r²SCAN+rVV10 run on substrate-free HfO2 film with a thickness of 2 cation layers, cut parallel to the (111) plane of the polar Pca21 crystal, polar axis c, with 4 × (O replaced by 2 F) on each face per 45 Å² cell (remark: not checked against measurements; it may have no barrier to the lower form; only metastable) finished: interlayer separation Δz between cation planes 1 and 2 (plane 1 at the positive polar surface) = 3.103 Å
PBEsol ΔSCF on HSE06 geometries run on (001)Si/Si4O5N2 structure, Si atom (bonded to 1 F at 1.62 Å, 1 O at 1.62 Å and 2 Si at 2.32 to 2.35 Å; bonded to the added F; 1.1 Å into the Si from the interface) at a regular Si-Si bond with added F (charge 0; spin moment 1 μB; 0.9 Å into the Si from the interface) in a stack (remark: atoms' shifts narrowly missed their lab check; one small model of the interface; the mean of any spin-split line; a bond of the stack has broken; the frozen core made Si's shifts 12% too large in test molecules) finished: Si 2p core-level shift relative to the same atom in the defect-free structure = 0.77 eV
HSE06 ΔSCF run on (001)Si/HfO2 structure, O atom (bonded to 3 Hf at 2.03 to 2.28 Å; 2.4 Å from the defect's centre; 2.8 Å into the amorphous HfO2 from the interface) at an O vacancy (charge 0; 2.7 Å into the amorphous HfO2 from the interface) in a stack (remark: atoms' shifts narrowly missed their lab check; one small model of the interface) finished: O 1s core-level shift relative to the same atom in the defect-free structure = 0.09 eV
r2SCAN run on In2O3 (cubic, Ia-3) with a substitutional Bi content of 4.8×10²⁰/cm³ (1.56% of In lattice sites), periodic array of neutral dopants, site beside 6 O, at the undoped r2SCAN lattice, site symmetry -3, no spin-orbit coupling (remark: not checked against measurements; another form is close in energy, and other methods may prefer it; one dopant per cell can't show mixed charge states) finished: free carriers per dopant in the host bands = 0.00